Computed values

formula  space group  system  theory  remark  result
amorphous In-Ga oxide (In:Ga = 2:1)  -  O atom (bonded to 3 In and 1 Ga at 1.94 to 2.32 Å), defect-free, quenched sample 6  r2SCAN meta-GGA  such values missed their lab check; a learned potential made the glass  ¹⁷O quadrupole coupling C_Q (eQV_zz/h) -2.67 MHz; EFG tensor asymmetry 0.83
monoclinic As<sub>2</sub>Te<sub>3</sub>  -  lead dopant on an arsenic site, Wyckoff position 4i, 3-fold coordinated by Te at 2.67 Å on average, chemical potentials chosen to minimize the formation energy, μ_Pb = -0.97 eV and μ_As = -0.02 eV referenced to the elements  r2SCAN+rVV10 with HSE06 band edges  not checked against measurements  defect formation energy at the valence band maximum (q = -1) 0.70 eV; energy of defect formation with the Fermi level at the gap centre 0.32 eV
tetragonal PbTiO<sub>3</sub>  -  platinum dopant on a titanium site  r2SCAN with HSE06 band edges  a further charge may be stable  highest thermodynamically stable charge state 1 e; lowest stable charge state -4 e
gas-phase reaction between Sn(CH<sub>3</sub>)<sub>4</sub> and OH yielding Sn(CH<sub>2</sub>)(CH<sub>3</sub>)<sub>3</sub> and H<sub>2</sub>O by abstraction  -  -  PBE0-D3(BJ)//ωB97X-D3(BJ)  the same calculation in ωB97M-V missed its lab check on activation energies  ΔH‡(298 K) relative to separated reactants on the doublet surface -15.3 kJ/mol
gaseous dimethyl ether (Me2O)  -  O atom (bonded to 2 C), single molecule in vacuum  all-electron r2SCAN ΔSCF on r2SCAN+rVV10 geometries  -  O 1s binding energy shift relative to O bonded to 2 H in gas-phase H<sub>2</sub>O -1.26 eV
alpha-quartz SiO2  P3221  Au on Si's site, in its lowest form at each charge  HSE06 hybrid DFT  the supercell may bias an open shell's anisotropy; depends on the cell's size; not checked against measurements  hydrostatic strain-induced shift in formation energy for charge state q = 0 at ΔV/V = -1.5% 89 meV; hydrostatic strain-induced shift in formation energy for charge state q = 0 at ΔV/V = +1.5% -79 meV; formation energy at -2% (001) biaxial strain relative to the unstrained crystal, q = 0 138 meV; formation energy at +2% (001) biaxial strain relative to the unstrained crystal, q = 0 -83 meV; formation energy at -1% strain under [100] uniaxial stress relative to the unstrained crystal, charge state 0, energetically most favourable orientation -23 meV; formation energy at +1% strain under [100] uniaxial stress relative to the unstrained crystal, charge state 0, energetically most favourable orientation -63 meV
a-InGaZnO (In:Ga:Zn = 1:4:1)  -  Ga atom (bonded to 5 O; to 4 O without the defect; 3.86 Å from the defect) at an O vacancy holding one H (charge -1; as H on metal; the missing O was bonded to 3 Ga; nearest metals Ga at 1.5 Å, Ga at 2.1 Å, Ga at 2.4 Å, Ga at 3.7 Å and Ga at 3.8 Å)  r2SCAN meta-GGA  not checked against measurements; a learned potential made the glass; metals trap two of the electrons, and in HSE06 such forms are almost never as stable as charge +1; without the cell's charged background, about 0.2 eV higher per unit of positive charge; with the core hole its sign may differ  initial-state chemical shift of the Ga 1s binding energy from its mean in the defect-free film 0.07 eV; change in the atom's initial-state Ga 1s binding energy on introducing the defect 0.18 eV
rutile GeO<sub>2</sub>  P4<sub>2</sub>/mnm, tetragonal  arsenic dopant on a germanium site next to a nitrogen dopant on an oxygen site, charge +1, spin 1/2, about Cs symmetry, nucleus: As with 5 O at 1.81 to 1.86 Å and 1 N at 1.88 Å, part of the defect, 1.88 Å from the atom with the most spin  PBEsol on HSE06 geometries  -  ⁷⁵As nuclear quadrupole coupling constant -62.3 MHz; Voronoi atomic spin population ρ -0.006 electrons
zircon (ZrSiO<sub>4</sub>)  -  fluorine dopant on an oxygen site next to a nitrogen dopant on an oxygen site, charge +1, spin 1/2, about Cs symmetry, nucleus: Zr with 6 O at 2.05 to 2.25 Å, 1 N at 2.30 Å and 1 F at 2.34 Å, 2.3 Å from the atom with the most spin  DD-PBE0 on HSE06 geometries  the isotropic part is numerically unsure by about 3 MHz; the isotropic part lacks core polarization  ⁹¹Zr Fermi contact term A<sub>iso</sub> 8.43 MHz
gaseous SiCl3I  -  name: trichloroiodosilane  G0W0@ωB97X-D3(BJ)//ωB97X-D3(BJ)  -  BE of occupied level 1 (levels counted from the highest, degeneracies grouped) 10.5 eV; BE of occupied level 2 (levels counted from the highest, degeneracies grouped) 11.9 eV; BE of occupied level 3 (levels counted from the highest, degeneracies grouped) 12.1 eV; BE of occupied level 4 (levels counted from the highest, degeneracies grouped) 12.6 eV; BE of occupied level 5 (levels counted from the highest, degeneracies grouped) 13.2 eV; BE of occupied level 6 (levels counted from the highest, degeneracies grouped) 14.4 eV
monoclinic HfO<sub>2</sub>  -  iridium dopant on a hafnium site, charge 0, spin 1/2, about C1 symmetry, nucleus: O with 3 Hf at 2.08 to 2.13 Å, 2.67 Å from the atom with the most spin  DD-PBE0 on HSE06 geometries  -  ¹⁷O Fermi contact term -25.9 MHz; anisotropic part b of the ¹⁷O hyperfine interaction (A∥ = a<sub>iso</sub> + 2b) -10.5 MHz; e²qQ/h for ¹⁷O 1.02 MHz; Voronoi atomic spin population ρ 0.066 electrons
gaseous CoCp(C2Me2)(CO)⁻  -  doublet, rearranged, anion of: (2-butyne)(carbonyl)(cyclopentadienyl)cobalt  ωB97X-D3(BJ)  -  Co partial atomic charge (Hirshfeld) 0.07 e; Hirshfeld spin density on Co 0.99
reaction Ir(hfac)(CO)2* → Ir(CO)2* + hfac* on Ir(111) precovered with 5.0 O per nm²  -  1.61 nm² cell, hfac: hexafluoroacetylacetonate  rev-vdW-DF2  this method missed its lab check on clean surfaces' barriers; the barrier may be far too high, as the path may not begin at the reactant's lowest pose; DFT didn't follow the whole path  E<sub>TS</sub> − E<sub>IS</sub>, with the adsorbed reactant as initial state 1.43 eV; apparent activation barrier, referenced to the gas-phase reactant -0.96 eV
antipolar Pbca-HfO<sub>2</sub> with 6.25% of the host cations replaced by strontium and 3.12% of the oxygen sites left vacant to compensate  -  in-plane cell vectors of the polar phase's (111) plane scaled by +2% biaxial strain, own orientation of lowest energy, one special quasi-random Hf<sub>30</sub>Sr<sub>2</sub>O<sub>62</sub> cell  DFT-LDA  not checked against measurements  theoretical band gap E<sub>g</sub> (counting any defect levels) 4.01 eV
ordered GeSe<sub>0.75</sub>S<sub>0.25</sub>  P-1, triclinic  gold dopant on a germanium site, ordered alloy, host site 2i (neighbors: 1 × S, 2 × Se, ⟨d⟩ = 2.53 Å)  HSE06 hybrid DFT  spin-orbit coupling matters here, and is left out; may be too deep; less sure for a partly filled d or f shell; a charge may not be stable  (1−/3−) thermodynamic transition level above the valence band edge 1.24 eV; (1−/3−) thermodynamic transition level below the conduction band edge 0.22 eV
anatase TiO<sub>2</sub>  -  cobalt dopant on a titanium site, charge +1, spin 1, about Cs symmetry, nucleus: Ti with 6 O at 1.93 to 1.97 Å, 3.72 Å from the atom with the most spin  PBEsol on HSE06 geometries  a lower, rearranged state exists; another electronic state than HSE06's  Voronoi atomic spin population ρ 0.004 electrons
the reaction Al(acac)Cl* → AlCl* + acac* on Al-terminated Ni2Al3(10-11)  -  acac: acetylacetonate  RPBE//rev-vdW-DF2  no saddle was found on the path  E<sub>max</sub>(proposed path) − E(adsorbed reactant) 0.97 eV
bare Si0.5Ge0.5(100), with buckled dimers (p(2×2))  -  surface Si atom (bonded to Si and Ge, and to 2 O of the adsorbate; 0.8 Å below the adsorbate-free surface's top heavy atom) beside reacted RuO4 (split into ORu (on Ge and Si), 2 × O (on Ge and Si) and O (on Si)), coverage 0.82 per nm²  r2SCAN ΔSCF on r2SCAN+rVV10 geometries  its lab check passed, but had no case like this; one random arrangement of the alloy; other products may be lower  Si 2p3/2 BE (vs. E<sub>vac</sub> of the adsorbate-free surface, one-point calibration to experiment) 104.73 eV; ΔE<sub>B</sub>(Si 2p3/2) relative to the substrate line 0.52 eV; ΔBE_initial(Si 2p3/2) vs. substrate peak -0.05 eV; relaxation contribution to the Si 2p3/2 chemical shift with respect to the substrate peak 0.57 eV
WSe<sub>2</sub>  -  primary Se recoil, 2H, bonded to 3 W, 150-atom periodic cell, 0 K, lattice optimised with r2SCAN+rVV10, PKA direction about 3° off the backward extension of a bond, 98° from the closest bond, 133° off the c axis, path 2.3 Å from the Se atom lying 3.0 Å ahead, E<sub>R</sub> = 10.9 eV (single run)  r2SCAN molecular dynamics  -  ΔE<sub>pot</sub> at 695.54 fs (relative to the pristine crystal) 8.35 eV; ΔE<sub>pot</sub> at 1040.54 fs (relative to the pristine crystal) 7.81 eV
ordered ZnSe<sub>0.25</sub>S<sub>0.75</sub>  P-43m, cubic  molybdenum in an interstitial position, ordered alloy  r2SCAN with HSE06 band edges  a lower state may be missing; less sure for a partly filled d or f shell; the host's gap may be too narrow  (2+/1+) thermodynamic transition level above the valence band edge 1.58 eV; (2+/1+) thermodynamic transition level below the conduction band edge 1.45 eV; (1+/0) thermodynamic transition level above the valence band edge 2.43 eV; (1+/0) thermodynamic transition level below the conduction band edge 0.60 eV; (0/1−) thermodynamic transition level above the valence band edge 2.91 eV; (0/1−) thermodynamic transition level below the conduction band edge 0.12 eV
Pt  Fm-3m, cubic  Br<sub>i</sub> diffusion  RPBE on rescaled r2SCAN geometries  not checked against measurements; run without spin, though r2SCAN would give the crystal moments; the small cell strains the interstitial, raising its energy; the small cell strains the saddle, raising its energy  activation barrier for 3D migration neglecting zero-point vibrational energy 0.44 eV; 3D diffusion barrier with r2SCAN zero-point correction 0.42 eV
amorphous Ta45Si30C25  -  melt-quenched, atoms at rest  PBEsol + Kubo-Greenwood  the same calculation in r2SCAN missed its lab check on glasses; some light atoms bonded to each other; a learned potential made the glass  zero-temperature resistivity 185 μΩ-cm
a-InGaZnO (In:Ga:Zn = 3:2:1)  -  O atom (bonded to 2 In, 1 Ga and 1 Zn; 3.77 Å from the defect) at an O vacancy with one H 2.9 Å away (charge -1; as H on metal; the missing O was bonded to 1 In, 1 Ga and 2 Zn; the metals nearest to the vacant site are Ga at 1.7 Å, In at 1.9 Å, Zn at 2.2 Å, Zn at 2.3 Å and In at 3.6 Å)  HSE06 on r2SCAN geometries  such values missed their lab check; a learned potential made the glass; it may ionize in a larger cell; metals trap two of the electrons, and in HSE06 such forms are almost never as stable as charge +1  ¹⁷O quadrupole coupling C_Q (eQV_zz/h) -3.02 MHz
Si<sub>3</sub>H<sub>8</sub>* + F* → SiH<sub>3</sub>SiH<sub>2</sub>SiH<sub>2</sub>* + HF* reaction on the tetragonal polymorph of MoSi<sub>2</sub>, (110) surface, Mo/Si-terminated  -  -  optB88-vdW//rev-vdW-DF2  the same calculation in rev-vdW-DF2 missed its lab check; an adsorbate has partly split  ΔE‡ from the separately adsorbed reactants 1.27 eV